Simulation summary

[MGGAC] Cs2VI5Br (I4mm): total magnetic moment per atom = 0.11 Bohr magnetons per atom
[rSCAN] CoFe2Mn (P4/mmm, tetragonal): total magnetic moment per atom = 1.97 Bohr magnetons per atom
[r2SCAN] Mo3S7SeV (P3m1, trigonal): total magnetic moment per atom = 0.08 Bohr magnetons per atom
[PBEsol] NiReSn (F-43m, cubic): total magnetic moment per atom = 0.76 Bohr magnetons per atom
[HISS] Br2Cl4KMoRb (C2, monoclinic), +2.4% uniaxial strain along [001]: total magnetic moment per atom = 0.22 Bohr magnetons per atom
[LDA] B2 CoFe: total magnetic moment per atom = 2.15 Bohr magnetons per atom; vs experimental value: saturation moment per atom 2.5 μB (0 K)
[HSE06] AgBr6MnSnTl (R3, rhombohedral): total magnetic moment per atom = 0.50 Bohr magnetons per atom
[BEEF-vdW] MnMo (P4/nmm, tetragonal), on the lattice of MnCr: total magnetic moment per atom = 0.46 Bohr magnetons per atom
[PBEsol] CoNi5 (C2/m), -1% biaxial strain in the (001) plane: total magnetic moment per atom = 0.78 Bohr magnetons per atom
[M11] Cl4MgMn (P2/m, monoclinic): total magnetic moment per atom = 0.83 Bohr magnetons per atom
[SCAN+rVV10] Ag3HfTi (P4mm, tetragonal), on the lattice of HfTiCu3: total magnetic moment per atom = 0.09 Bohr magnetons per atom
[LDA] FeInMnV (F-43m, cubic), on the lattice of VMnFeAl: total magnetic moment per atom = 0.14 Bohr magnetons per atom